With r²SCAN, we obtain for orthorhombic indium monosulfide a mean hole mass in r2SCAN of 0.41 mₑ, a density-of-states mass of the electrons of 0.48 mₑ, an electron mass in the lightest direction of 0.16 mₑ, an electron mass in the heaviest direction of 0.44 mₑ, an electrons' distance to the next band at their edge of 1.02 eV and a density-of-states mass of the holes of 0.67 mₑ. Experiment gives InS (Pnnm) an electron mass of 0.4 m_e (orthorhombic).
Calculations on trigonal RuY$_3$Te$_2$ (space group P$\bar{3}$m1, #164) with r²SCAN yield a volume of 27.8 Å³/atom.
Calculations on AlCrO3 (space group R-3) with r²SCAN+rVV10 yield a holes' distance to the next band at their edge of 0.09 eV, an electrons' least distance to the next band, among the states near their edge of 0.02 eV and a holes' least distance to the next band, among the states near their edge of 0.00 eV.
Calculations on orthorhombic Ag$_2$NaSb (space group Cmcm, #63) with r²SCAN yield a formation energy of -0.21 eV/atom.
Calculations on rhombohedral Ti$_7$Ho$_2$Ba$_7$O$_{24}$ (space group R3, #146) with r²SCAN (remark: 4f moments left out) yield a net magnetic moment of 0.00 μB/atom.
Calculations on cubic Y$_3$PS$_3$ (space group Pm$\bar{3}$m, #221) with GW (G₀W₀@r²SCAN) yield a theoretical band gap of 1.38 eV.
With r²SCAN, we obtain for RaTaO3 (space group Pm-3m) a width of the clear window above the lowest plasmon of 3.05 eV, a width of the hyperbolic range of photon energy of 0.00 eV, a chroma C* of 85, a lightness L* of 63, a redness a* of 54 and a yellowness b* of 66.
Calculations on orthorhombic cesium arsenate (Cs$_3$AsO$_4$) (space group Fmm2, #42) with r²SCAN yield a theoretical least direct gap of 3.82 eV.
Calculations on orthorhombic PtLi$_2$Se$_2$ (space group Cmc2$_1$, #36) with r²SCAN+rVV10 yield a lowest optical vibration of 23 cm⁻¹, a highest vibration at Γ, with the longitudinal shift of 418 cm⁻¹ and a total width of the hyperbolic ranges of 201 cm⁻¹.
With HSE06, we obtain for Al2S3 (space group R-3c) a theoretical least direct gap of 3.69 eV. Experimentally, Al2S3 (α, P61) has a band gap of 4.1 eV (300 K).
With a learned potential, harmonic, on a structure that the potential relaxed and DFT didn't, we obtain for monoclinic Ca$_3$B$_2$AsH$_9$ (space group C2, #5) a lowest optical phonon at Γ (negative if imaginary) by a learned potential of 106 cm⁻¹, a highest phonon at Γ without the LO shift by a learned potential of 2447 cm⁻¹, a lowest phonon among the waves that double the cell (negative if imaginary) by a learned potential of -70 cm⁻¹, a most imaginary phonon (negative, or 0 if there is none) by a learned potential of -70 cm⁻¹ and a top of the phonon spectrum by a learned potential of 2453 cm⁻¹.
With r²SCAN+rVV10 with independent particles and HSE06's gap, we obtain for RuAsSe (space group P21/c) an electronic permittivity by independent particles of 16.70, a spread of the onset of absorption between polarisations of 0.22 eV and an absorption coefficient at 589 nm of 23.58 per μm.